Calculated properties

We ran BEEF-vdW on rev-vdW-DF2 geometries on an ordered monolayer of the thiol C11H24S (R-SH → RS* + ½ H2, R = undecyl) on clean Cu(100) single-crystal surface (4.51 molecules/nm², 2 per cell) (remark: this kind of calculation missed its lab check; without the metal adatoms that real thiolates bind; such changes were mostly too negative) and found that its work-function modification Δϕ due to the coating is -1.67 eV.